PET-OMat-S (machine-learned potential) run on ordered InAs0.5Sb0.5 [P1], Ge_Sb center (site 1 of 2), on 1 of 8 sublattice sites finished: energy of substitution = 0.7 eV
r2SCAN meta-GGA run on TiPt3Te8 [P-3m1], Rh_Pt center (site 1 of 2), on 1 of 12 sublattice sites (remark: doubtful: it includes the strain energy of another functional's geometry) finished: energy of substitution = -0.3 eV
HSE06 hybrid DFT run on In5AlNP5 [P1], O_N center, on 1 of 4 sublattice sites (remark: doubtful: it includes the strain energy of another functional's geometry) finished: energy of substitution = -2.6 eV
r2SCAN meta-GGA run on Ru4Zn2GaGe [P4/mmm], Al_Ge center, on 1 of 4 sublattice sites finished: energy of substitution = -0.6 eV
DFT (PBEsol) run on Ga4N3As [Pm], P_As center, on 1 of 4 sublattice sites finished: energy of substitution = -0.7 eV
DFT (PBEsol) run on Sr6RhPt [P-31c], Al substituting for Pt, 1 in 4 finished: energy of substitution = 2.3 eV
r2SCAN meta-GGA run on MgV2O4 [Imma], Ag_Mg center, on 1 of 4 sublattice sites finished: energy of substitution = 5.5 eV
DFT-LDA run on Ag2In2SiS6 [Cc], Al_Si center, on 1 of 4 sublattice sites (remark: doubtful: it includes the strain energy of another functional's geometry) finished: energy of substitution = 0.1 eV
optB88-vdW run on TaSnPtS6 [P1], vanadium incorporated on the Ta sublattice, on 1 of 4 sublattice sites (remark: doubtful: it includes the strain energy of another functional's geometry) finished: energy of substitution = -0.1 eV
r2SCAN+D3(BJ)-ATM run on ordered CdS0.1Se0.5Te0.4 [P1], As_Te center (site 1 of 4), on 1 of 8 sublattice sites (remark: doubtful: it includes the strain energy of another functional's geometry) finished: energy of substitution = 1.4 eV
r2SCAN meta-GGA run on Pd9In2Sb [P4/mmm], Ag substituting for In, 1 in 8 (remark: doubtful) finished: energy of substitution = 1.9 eV
vdW-DF-cx run on Ca2GeS4 [Ama2], Sn_Ge center, on 1 of 4 sublattice sites (remark: doubtful: it includes the strain energy of another functional's geometry) finished: energy of substitution = 0.3 eV